{"formula": "the gas-phase oxidative addition CuCl + SiH4 → CuH(SiH3)Cl", "xc": "ωB97X-D3(BJ)", "remark": "a species has a lower, rearranged form; a species is a high-lying triplet, not what would really form", "Hirshfeld charge on the Cu in the product [e]": 0.39}